Crystal	Symmetry	Case	Method	Unoccupied surface-state position below the conduction band edge [eV]	Isotropic part of the surface stress tensor (positive for tension) [N/m]
marcasite FeS2(010) surface	#58	S termination above Fe	r²SCAN	0.78	0.7
orthorhombic MoO3(110) surface	#63	O termination above Mo	r²SCAN	0.20	2.0
orthorhombic CrSbSe3(101) surface	#62	Sb termination above half a plane of Se and Se	r2SCAN+rVV10	0.46	0.3
Mn2GeS4	Pnma	(121) surface, ending in S over 2 S	r²SCAN	0.93	1.3
wurtzite BP	P63mc	(10-10) surface, ending in BP over BP	r²SCAN	0.73	-0.8
rhombohedral Cr2O8PbRb2(01-12) surface	#166	O termination above Rb	r²SCAN	0.14	0.7
Tutton salt Cs2Fe(SO4)2·6H2O(10-2) surface	-	H (out of OH) termination above O, 2 H, H, O (out of OH) and OH	r2SCAN+U	0.48	0.3
BeGeAsP	Cc	(010) surface, ending in BeP over GeAs	r²SCAN	0.46	0.6
rhombohedral Bi3LuO6(21-34) surface	#148	O termination above O and Bi2O	r²SCAN	0.14	0.7
CuO	P42/mmc	(101) surface, ending in O over 2 Cu	r²SCAN	0.14	0.6
triclinic Ba4N4Zr(-113) surface	#2	BaN termination above Ba2ZrN2, BaN and BaN	r²SCAN	0.93	1.3
monoclinic As2BaIn2(10-1) surface	#10	half a plane of Ba termination above Ba	r2SCAN+rVV10	0.16	-0.1
triclinic CuF6Sn(10-1) surface	#2	half a plane of F termination above 2 F, CuSn, 2 F and 2 F	r²SCAN	0.72	1.5
monoclinic ClOSb(010) surface	#14	Sb termination above O	r²SCAN	0.26	0.2
monoclinic BCuSSe(010) surface	#9	Se termination above Cu	r²SCAN	0.50	1.5
orthorhombic HN2P(001) surface	#19	H termination above N and P	r²SCAN	0.83	-0.1
orthorhombic KP(010) surface	#19	K termination above P and K	r2SCAN+rVV10	0.43	0.3
trigonal Ba3MnNb2O9(0001) surface	#164	half a plane of Mn termination above Ba	r2SCAN+U	0.78	-0.6
orthorhombic AgPS(100) surface	#62	S termination above Ag	r²SCAN	0.14	0.2
Na3Fe(CO3)(PO4)	P21/m	(010) surface, ending in half a plane of Na over O	r2SCAN+U	0.48	1.0
triclinic Ni9O10(2-21) surface	#2	O termination above Ni9O8	r2SCAN+U	0.26	3.3
orthorhombic CCaN2(011) surface	#62	N termination above CaC	r²SCAN	0.35	0.0
triclinic K4O4Sn(101) surface	#2	K termination above K and O	r²SCAN	0.16	0.3
rhombohedral O12WY6(11-20) surface	#148	Y termination above O	r²SCAN	0.33	0.8